| Crystal | Space group | System | Functional | Result |
|---|---|---|---|---|
| Nb₇Au | Im-3m | - | GGA-PBEsol | highest Gamma-point phonon wavenumber of the calculated cell 239.1 1/cm; alloy formation energy referenced to the Im-3m phases of niobium and gold -63.94 meV atom⁻¹; Poisson's ratio ν_H in the Hill approximation 0.333; aggregate compressional wave velocity V_P 5.358 km/s; transverse acoustic velocity v_T in polycrystalline form 2.683 km/s; Θ_D (elastic) 346.7 K |
| PdBiSe | P2₁3 | - | PET-OMAD-S (machine-learned potential) | Voigt–Reuss–Hill shear modulus 30.38 GPa; isotropic Young's modulus in the Voigt–Reuss–Hill (VRH) scheme 81.86 GPa; elastic constant C11 136.2 GPa; elastic constant C12 65.70 GPa; elastic constant C44 27.52 GPa; Poisson's ratio ν_H in the Hill approximation 0.347 |
| O3-NaCoO2 | R-3m | +0.5% biaxial strain in the (0001) plane | LDA | electron effective mass 1.05 mₑ |
| TlGaPAs | R3m | - | GGA-PBEsol | cell volume per atom 25 Å³ per atom |